{"compound": "(110) AlInScY surface", "space_group": "F-43m", "system": "thickness t = 12.5 Å", "method": "DFT (LDA)", "DOS within ~0.2 eV of EF [states/eV per atom]": 0.758}
{"compound": "PtAl4Ge", "space_group": "P4/mmm", "system": "(101) surface, 6.9 Å film", "method": "hybrid DFT (HSE06)", "DOS within ~0.2 eV of EF [states/eV per atom]": 0.161}
{"compound": "(100) Ga3MgBa surface", "space_group": "I-4m2", "system": "thickness t = 9.0 Å", "method": "DFT (r2SCAN)", "DOS within ~0.2 eV of EF [states/eV per atom]": 0.424}
{"compound": "FeCoNi3", "space_group": "R3m", "system": "(11-20) surface, 8.6 Å film", "method": "DFT (LDA)", "DOS within ~0.2 eV of EF [states/eV per atom]": 1.231, "spin polarization near EF [%]": -63.96, "highest spin moment of any atom [Bohr magnetons]": 2.997}
{"compound": "RhRu4", "space_group": "P-3m1", "method": "HISS", "DOS within ~0.2 eV of EF [states/eV per atom]": 0.705}
{"compound": "Ni3Pt", "space_group": "C2/m", "method": "DFT (r2SCAN)", "DOS within ~0.2 eV of EF [states/eV per atom]": 0.890, "Fermi velocity averaged over the Fermi surface [10⁵ m/s]": 3.420, "spin polarization near EF [%]": -64.13, "highest spin moment of any atom [Bohr magnetons]": 0.826}
{"compound": "Rh2Cr", "space_group": "I4/mmm", "method": "MS-PBEl", "DOS within ~0.2 eV of EF [states/eV per atom]": 0.887, "Fermi velocity averaged over the Fermi surface [10⁵ m/s]": 4.771}
{"compound": "V2CS2", "space_group": "P-3m1", "system": "2D slab, 1-layer-thick film", "method": "DFT (r2SCAN)", "DOS within ~0.2 eV of EF [states/eV per atom]": 0.327}
{"compound": "(100) NiPt2Fe surface", "space_group": "I-4m2", "system": "thickness t = 5.6 Å", "method": "DFT (LDA)", "DOS within ~0.2 eV of EF [states/eV per atom]": 1.367, "highest spin moment of any atom [Bohr magnetons]": 3.066}
{"compound": "(10-10) InZr2 surface", "space_group": "P6_3/mmc", "system": "thickness t = 8.7 Å", "method": "vdW-DF3-opt1", "DOS within ~0.2 eV of EF [states/eV per atom]": 1.443}
{"compound": "(110) MnP-type ZrTe surface", "system": "thickness t = 10.0 Å", "method": "hybrid DFT (HSE06)", "DOS within ~0.2 eV of EF [states/eV per atom]": 0.410}
{"compound": "AuZn4Ga", "space_group": "P4/mmm", "method": "r2SCAN+SOC", "DOS within ~0.2 eV of EF [states/eV per atom]": 0.221}
{"compound": "(110) AgTeSe4 surface", "space_group": "P2/c", "system": "thickness t = 11.9 Å", "method": "DFT (PBEsol)", "DOS within ~0.2 eV of EF [states/eV per atom]": 0.419}
{"compound": "(100) RuRb2Cl4Br2 surface", "space_group": "I4/mmm", "system": "thickness t = 3.6 Å", "method": "DFT (PBEsol)", "DOS within ~0.2 eV of EF [states/eV per atom]": 0.834, "spin polarization near EF [%]": -100, "highest spin moment of any atom [Bohr magnetons]": 1.319}
{"compound": "Ag2Ba4N", "system": "thin film exposing the (010) face, ca. 12 Å thick, in the ordered crystal's own setting", "method": "DFT (r2SCAN)", "DOS within ~0.2 eV of EF [states/eV per atom]": 0.834}
{"compound": "FeCr3", "space_group": "R-3m", "method": "DFT (r2SCAN)", "DOS within ~0.2 eV of EF [states/eV per atom]": 0.808, "Fermi velocity averaged over the Fermi surface [10⁵ m/s]": 3.767, "spin polarization near EF [%]": 38.77, "Hill-averaged shear modulus GH [GPa]": 117.7, "polycrystalline Young's modulus (Hill) [GPa]": 302.4, "elastic tensor component C11 [GPa]": 386.1}
{"compound": "LaMg8", "system": "thin film exposing the (110) face, around 14 Å thick, {100} surface in the parent cubic setting, substitutional Cd on the outermost Mg sites", "method": "WC", "DOS within ~0.2 eV of EF [states/eV per atom]": 0.515}
{"compound": "RuIr", "space_group": "P-3m1", "system": "(10-10) surface, 9.4 Å film", "method": "DFT (r2SCAN)", "DOS within ~0.2 eV of EF [states/eV per atom]": 1.286}
{"compound": "(001) Zn3Cu2Au4 surface", "space_group": "C2/m", "system": "thickness t = 5.9 Å", "method": "hybrid DFT (HSE06)", "remark": "doubtful: the k-mesh, or the interpolation on it, may be too coarse", "DOS within ~0.2 eV of EF [states/eV per atom]": 0.273}
{"compound": "(110) RuTi3 surface", "space_group": "Fm-3m", "system": "thickness t = 4.4 Å", "method": "BEEF-vdW", "DOS within ~0.2 eV of EF [states/eV per atom]": 1.483, "spin polarization near EF [%]": 12.39, "highest spin moment of any atom [Bohr magnetons]": 0.934}
{"compound": "(010) Pt2MgSi2 surface", "space_group": "C2/m", "system": "thickness t = 6.8 Å", "method": "DFT (PBEsol)", "DOS within ~0.2 eV of EF [states/eV per atom]": 0.463}
{"compound": "(001) GaIrY surface", "space_group": "Pnma", "system": "thickness t = 11.5 Å", "method": "DFT (LDA)", "DOS within ~0.2 eV of EF [states/eV per atom]": 0.654}
{"compound": "(001) Pt5Rh2Mo2 surface", "space_group": "C2/m", "system": "thickness t = 15.6 Å", "method": "DFT (LDA)", "DOS within ~0.2 eV of EF [states/eV per atom]": 1.094}
{"compound": "(111) L12 Rh3Sc surface", "system": "thickness t = 4.5 Å", "method": "DFT (r2SCAN)", "DOS within ~0.2 eV of EF [states/eV per atom]": 1.568}